First-principles data

With harmonic transition-state theory on RPBE//rev-vdW-DF2, we obtain for the bond-breaking step HCOOH* → CHOH* + oxygen adatom on molybdenum (110) with a preadsorbed N(CH3)2 density of 2.7 nm⁻² (1.12 nm² cell) (remark: the barrier may be too high, as the path starts above the reactants' lowest state) a lg(k_fwd/s⁻¹) at 200 °C of 11.6, a lg(k_fwd/s⁻¹) at 300 °C of 11.9, a lg(k_fwd/s⁻¹) at 400 °C of 12.2 and a lg(k_rev/s⁻¹) at 300 °C, site-normalised, unit coverages of -0.8. With DFT (LDA), we obtain for monolayer SiSe (SnS type) (relaxed from a polar start) (remark: not checked against measurements; another form is lower than the polar one) a length of the armchair lattice vector of 3.963 Å, a zigzag lattice parameter a_zz of 3.794 Å, a thickness t between the top and bottom planes of atoms of 2.53 Å and an off-center displacement of the metal ions along the armchair axis of 0.279 Å. With r²SCAN+rVV10, we obtain for a β-Ga2O3 film (C2/m phase, (100) orientation, free-standing, 6 cation layers) (indexed on a 12.2 × 3.0 × 5.8 Å cell, 2×1 cell, bare, doped with 1 Si for Ga and 1 N for O per 35 Å² cell, dopants in the middle layers) (remark: not checked against measurements; the k-mesh can miss a band edge) a depth of the valence band maximum below the higher of the two surface vacuum levels of 7.20 eV, a surface ionization potential on the side where the vacuum level lies lower of 6.51 eV, an electron affinity referenced to the higher of the slab's two vacuum levels of 4.99 eV, an electron affinity (E_vac − E_C), lower-E_vac surface of 4.30 eV and a theoretical energy band gap (counting any surface states) of 2.21 eV. Calculations on amorphous Hf41Si11N48 with one Hf atom replaced by P (mean over sites) with RPBE on r²SCAN geometries (remark: not checked against measurements; a learned potential made the glass; other atoms move most in some hops; sites were chosen for an easy hop of the host's atom) yield an E_m (hop into adjacent Hf vacancy) of 1.42 eV. Calculations on the recoil ejection of Cl from the surface of H-terminated Si(110) (one H per surface Si) after addition of 0.8 HCl per nm² (kick along the outward normal to the Cl atom, which has 1 Cl-Si bond to the surface and lies 0.85 Å below the highest atom, 1.25 nm² cell at 0 K, one trajectory after a recoil of 5.128 eV) with r²SCAN molecular dynamics yield a potential energy change at 10.04 fs of 0.75 eV, a potential energy change at 21.86 fs of 1.80 eV, a potential energy change at 35.03 fs of 2.65 eV, a potential energy change at 50.43 fs of 3.39 eV, a potential energy change at 72.43 fs of 3.95 eV and a potential energy change at 96.63 fs of 4.13 eV. With HSE06 on r²SCAN geometries, we obtain for chlorine on the carbon sublattice at the C core of a basal 30° Shockley partial in SiC (P63mc, no. 186) (4H polytype, Burgers vector 1/3⟨1-100⟩, line along ⟨11-20⟩, glide plane (0001), core structure: glide set, with its core atoms paired along the line, one defect per 12.3 Å of line) (remark: the same calculation in r2SCAN missed its lab check in Si) a defect–dislocation interaction energy at E_F = E_g/2 above the VBM, attraction counted as positive, charge +1 at the core and +3 in bulk of 3.54 eV, a binding energy to the dislocation in charge state +2 (positive = attractive) of 3.21 eV and a binding energy to the dislocation in charge state +1 (positive = attractive) of 4.48 eV. Calculations on Zn on Al's site in Ru2Al3 (I4/mmm) (the lowest of the inequivalent sites) with optB86b-vdW on r²SCAN geometries (remark: not checked against measurements) yield a defect formation energy of dissolved Zn, chemical potentials fixed by bulk Zn and bulk Al of 1.16 eV. Calculations on a surface Zn atom (bonded to 3 O, and to Cl of the adsorbate; 1.4 Å below the adsorbate-free surface's top heavy atom; one of 2 alike) beside reacted HCl (split into Cl (on Zn) and H (on O)) on ZnO(0001) (wurtzite, hydroxylated, 5.6 bridging OH/nm²) (coverage 0.92 per nm²) with r²SCAN ΔSCF on r²SCAN+rVV10 geometries (remark: its lab check passed, but had no case like this; the slab has an unscreened polarization field; other products may be lower) yield a final-state term of ΔE_B(Zn 2p3/2) relative to the substrate peak of 0.06 eV. With ωB97M-V/SMD//B3LYP-D4, we obtain for the Si–Ge bond-breaking reaction in the etching of SiGe by aqueous OH⁻ with N(CH3)4⁺, modeled by the SiH(GeH3)2-GeH3 cluster (3 further explicit waters, etchant at 1 mol/L, its parts already together, associative path) (remark: this method missed its lab check; no saddle was found, so a constrained structure stands in for it) an electronic energy of the second saddle point (Si-Ge breaking) relative to the separated-reactant asymptote of -27.9 kJ mol⁻¹. With hybrid DFT (HSE06), we obtain for a Mn-for-B substitution (MnB) in cubic BN (charge 0, spin 2, about D2d symmetry, nucleus: B with 4 N at 1.56 Å, 3.62 Å from the atom with the most spin, mean of 6 alike) (remark: the ground state is unsure; in a test radical the isotropic part was over 25% off the all-electron value) a ¹¹B isotropic HFCC of 0.02 MHz and a dipolar hyperfine coupling T of ¹¹B (A∥ = a_iso + 2T) of 0.55 MHz. Calculations on Ge diffusing by the vacancy mechanism in HfC (Fm-3m, no. 225) (on Hf's site, paired with a vacancy of Hf, rich limits set by the pure elements or spontaneous vacancies, ignoring other compounds) with optB86b-vdW on r²SCAN geometries (remark: the same calculation in r2SCAN missed its lab check; diffusion in real samples may be far faster) yield an E_a for diffusion, equilibrium c_v, Hf-rich of 11.37 eV and an E_a for diffusion, equilibrium c_v, C-rich of 9.95 eV. With r²SCAN ΔSCF, we obtain for a Zn-for-Ga substitution next to an As vacancy (ZnGa–VAs) in CuAu-type In0.5Ga0.5As (In and Ga in alternate (001) planes (the real alloy is mostly random), charge +2, atom: Zn with 3 As at 2.39 to 2.40 Å, part of the defect) (remark: such values missed their lab check, which had only other elements; one k-point can split like atoms by about 0.3 eV) a ΔE_B(Zn 2p) relative to Zn_Ga (q = -1) of 1.09 eV, a Zn 2p initial-state CLS vs. Zn_Ga (q = -1) of 1.00 eV and a final-state contribution to the Zn 2p core-level shift relative to Zn on the Ga site in charge state -1 of 0.09 eV. With hybrid DFT (HSE06), we obtain for a Sc-for-Zn substitution (ScZn) in ordered Mg0.5Zn0.5Se (P-4m2, no. 115) (an ordered alloy) (remark: a further charge may be stable; this method missed its lab check) a most positive stable charge of 1 e and a q_min (lowest stable charge state) of 0.00 e. Calculations on N substituting for O, with F added, near the a-HfO2/a-In2O3 interface (2.3 Å into the amorphous In2O3 from interface 1) with hybrid DFT (HSE06) (remark: one site in one model; includes a wider rearrangement of the stack; its depth differs with its charge; an unsure charge correction; not checked against measurements) yield an E_bind of F (isolated-atom reference, positive = stable against loss of the atom), same charge +6 with and without the atom of 4.30 eV. Calculations on an ordered monolayer of the thiol C11H25NS (R-SH → RS* + ½ H2, R = 11-aminoundecyl) on bare Pt(111) (3.75 molecules per nm², 1 per cell) with rev-vdW-DF2 (remark: this kind of calculation missed its lab check) yield a monolayer height, measured from the uncoated surface's highest atom to the molecules' highest atom with H omitted of 12.1 Å. Calculations on gaseous SeCl2 (name: selenium dichloride) with binary-encounter-Bethe (BEB) theory on G0W0 levels//ωB97X-D3(BJ) (remark: not checked against measurements) yield a k_ion (Maxwellian electrons, k_BT = 2 eV) of 3.4e-16 m³/s, a k_ion (Maxwellian electrons, k_BT = 3 eV) of 2.7e-15 m³/s, a k_ion (Maxwellian electrons, k_BT = 5 eV) of 1.7e-14 m³/s and a k_ion (Maxwellian electrons, k_BT = 10 eV) of 8.4e-14 m³/s. Calculations on a Zn atom (bonded to 4 O; 3.02 Å from the defect) at an O vacancy (charge 0; the missing O was bonded to 1 Ga and 3 Zn; nearest metals Zn at 1.6 Å, Ga at 1.6 Å, Zn at 1.8 Å, Ga at 3.0 Å and Zn at 3.0 Å) in amorphous ternary oxide containing gallium and zinc in a mole ratio of 1 to 1 with DFT (r2SCAN) (remark: not checked against measurements; a learned potential made the glass; with the core hole its sign may differ) yield a ΔE_B(Zn 1s, initial state) with respect to the pristine-film Zn average of 0.24 eV and an initial-state Zn 1s core-level binding energy shift relative to the same atom in the defect-free structure of -0.01 eV. Calculations on interstitial Pt in TiB2 (P6/mmm) with RPBE on r²SCAN geometries (remark: not checked against measurements; may not be converged with the cell's size; it pushes an atom of B off its site) yield an E_sol(Pt) vs. bulk Pt of 9.31 eV. Calculations on Co in place of Ru at the RuAl(110) / TiN(111) (Ti-terminated) coincidence interface (most stable site, one solute atom per 1.64 nm², matched at 13:21 surface cells, rotated by 11.3°, TiN strained by 1.7% and -1.2%) with DFT (r2SCAN) (remark: an idealized interface, with no sites tried inside the TiN) yield a nearest Al neighbor distance of the Co solute of 2.40 Å, a nearest Ru neighbor distance of the Co solute of 2.85 Å, a Bader charge of solute Co of -1.49 e, a Hirshfeld magnetic moment of the Co solute of 0.21 μB and a V_Voronoi of the Co solute of 12.5 Å^3. Calculations on tetragonal (P42/nmc) ZrO2 with In on 6.25% of the cation sites and compensating vacancies on 1.56% of the O sites (clamped to the polar phase's (001) plane at -2% biaxial strain, in its own lowest orientation, one quasi-random Zr30In2O63 cell) with HSE06 on r²SCAN+rVV10 geometries (remark: not checked against measurements) yield a HOMO energy relative to the polar Pca2_1 film, anion-aligned of -0.09 eV and a CBO with respect to the polar Pca21 film, aligned at the anions of 0.21 eV. Calculations on the reaction O-Zr(MeCp)2(OMe)* + H2O → O-Zr(MeCp)2(OH)* + MeOH (co-reactant's ligand exchange; following O-H* + Zr(MeCp)2Me(OMe) → O-Zr(MeCp)2(OMe)* + CH4; the grafted Zr is bonded to one O of the surface) on α-cristobalite SiO2(101) with a single-silanol density of 4.9 nm⁻² (1.63 nm² cell) with RPBE//r²SCAN+rVV10 (remark: r2SCAN+rVV10 missed its lab check on barriers; a higher saddle may lie on the way) yield a reaction barrier with respect to the adsorbed initial state of 0.83 eV, an E_TS relative to the separated reactants of 0.66 eV and a reverse barrier from the adsorbed products of 1.08 eV. With LAK on r²SCAN geometries, we obtain for a Ga atom (neighbours O at 1.88, 1.89, 1.90, 2.04 and 2.09 Å; nearest metal In at 3.13 Å; 2.39 Å from the defect) at interstitial H (charge +1; as a hydroxyl; nearest metals Zn at 2.3 Å, Ga at 2.4 Å, In at 2.6 Å, Ga at 3.0 Å and In at 3.0 Å) in amorphous In-Ga-Zn-O (In:Ga:Zn = 3:2:1) (remark: such values missed their lab check; a learned potential made the glass) a ⁷¹Ga QCC (C_Q) of 18.1 MHz and an electric field gradient asymmetry parameter of 0.62. With PBEsol ΔSCF on r²SCAN+rVV10 geometries, we obtain for a C atom (in C6H8N, which has no bond to the surface; bonded to 2 C and N) of reacted aniline (turned into C6H8N (with H from the slab, with no bond to the surface)) on GaN(0001) surface with 3/4 of the topmost Ga atoms terminated by OH and the remaining 1/4 by H2O (coverage 0.95 per nm²) (remark: not checked against measurements; the slab has an unscreened polarization field; the surface is metastable, as it has a lower form; other products may be lower) a C 1s binding energy shift vs. C bound to N and 2 C in gaseous aniline of -0.17 eV. Calculations on an O vacancy with added F (charge -1; 0.6 Å into the amorphous SiO2 from the Si0.75Ge0.25/SiO2 interface at the channel's upper face; nearest its centre are F at 1.0 Å, Si at 1.0 Å and Si at 2.0 Å) in a stack of HfO2/SiO2 on Si0.75Ge0.25(001) pseudomorphically strained to Si with PBEsol on HSE06 geometries (remark: atoms' shifts narrowly missed their lab check; one small model of the interface; the alloy is an ordered stand-in) yield a defect-induced initial-state ΔE_B(Ge 2p) for one atom at a distance of 4.0 Å from the defect center of -0.33 eV, a defect-induced initial-state ΔE_B(Si 2p) for one atom at a distance of 4.1 Å from the defect center of -0.25 eV, a defect-induced initial-state ΔE_B(O 1s) for one atom at a distance of 4.5 Å from the defect center of -0.08 eV, a defect-induced initial-state ΔE_B(Ge 2p) for one atom at a distance of 4.5 Å from the defect center of -0.36 eV and a defect-induced initial-state ΔE_B(O 1s) for one atom at a distance of 4.6 Å from the defect center of -0.28 eV. With r²SCAN+rVV10//rev-vdW-DF2, we obtain for the reaction cyclo[CH(SiCl3)CHCHCHCH]* → cyclo[CH(SiCl2)CHCHCHCH]* + Cl* on Mo/Si-terminated tetragonal MoSi2(110) (remark: the same calculation in rev-vdW-DF2 missed its lab check; the barrier may be far too high, as the path may not begin at the reactant's lowest pose; DFT didn't follow the whole path; the saddle is mainly another motion than the bond's breaking) an E_TS − E_IS, with the adsorbed reactant as initial state of 0.65 eV and a saddle-point energy with respect to the gaseous reactant of -1.28 eV. With PBEsol on HSE06 geometries, we obtain for N on O's site next to N on O's site in HfO2 (Pca21) (charge +1, spin 1/2, on the O site with 3 Hf at a mean 2.10 Å and the O site with 3 Hf at a mean 2.10 Å, about C1 symmetry, nucleus: O with 4 Hf at 2.10 to 2.31 Å, 2.52 Å from the atom with the most spin) (remark: the electron may be partly the host's own) an isotropic ¹⁷O hyperfine constant A_iso of -4.01 MHz, an anisotropic part b of the ¹⁷O hyperfine interaction (A∥ = a_iso + 2b) of -1.73 MHz, a ¹⁷O NQCC of -1.47 MHz and a Voronoi spin population of the atom of 0.009 electrons. With r²SCAN+rVV10, we obtain for a vacuum-separated Hf0.5Zr0.5O2 (101) slab containing 6 cation planes and constructed from the tetragonal structure (space group P42/nmc) (indexed on a 3.6 × 3.6 × 5.2 Å cell, Hf and Zr in alternate planes, with 2 H2O taken up on each face, doped with 2 Gd for Hf and 1 O vacancy per 45 Å² cell, dopants in the middle layers) (remark: not checked against measurements) a solution energy with chemical potentials set by bixbyite-type Gd2O3 and m-HfO2 of -0.311 eV per Gd. Calculations on a Si vacancy with added 3 H near the interface of SiO2 on the polar faces of 4H-SiC (0.7 Å into the 4H-SiC from interface 1, the Si face, (0001), of 4H-SiC against SiO2) with hybrid DFT (HSE06) (remark: one site in one model; not checked against measurements) yield a binding energy (positive if bound) relative to 3 separate atoms of interstitial H 7.0 Å into the 4H-SiC (Fermi level at the CBM of 4H-SiC) of 7.27 eV. Calculations on an Os-for-Ti substitution (OsTi) in rutile (TiO2) (net spin 3 μB at charge +1 and 2 μB at charge 0) with DD-r²SCAN (remark: depends on the cell's size) yield a (1+/0) level relative to the valence band maximum of 2.40 eV and a (1+/0) level's depth below the conduction band minimum of 1.08 eV. Calculations on w-ZnO:Mn with Mn at 4.17% of cation sites (stress-free, one quasi-random Zn46Mn2O48 cell, lowest unconstrained path found for polarization reversal in 48 formula units) with DFT (r2SCAN) (remark: not checked against measurements) yield an energy barrier to polarisation reversal, ΔE_b of 59.8 meV per formula unit. With LAK on r²SCAN geometries, we obtain for an O atom (bonded to 2 Ga and 1 Zn at 1.82 to 1.94 Å) (the lower in coupling of 2 such) in amorphous Ga-Zn oxide (Ga:Zn = 2:1) (defect-free, quenched sample 3) (remark: such values missed their lab check; a learned potential made the glass) a C_Q(¹⁷O) of 3.58 MHz. With LDA on r²SCAN+rVV10 geometries, we obtain for a 180° domain wall of (110) orientation in Zr0.75Hf0.25O2 in its polar orthorhombic Pca2_1 structure (with the tetragonal pattern kept and the polar layers shifted by half a cell, cations ordered with one Hf in each 12-atom cell) (remark: not checked against measurements; the cell's two walls differ) a domain-wall energy of 378.9 mJ/m² and an areal energy barrier for the whole domain wall to move by one step, oxygen not leaving its cation tetrahedron of 29.4 mJ/m².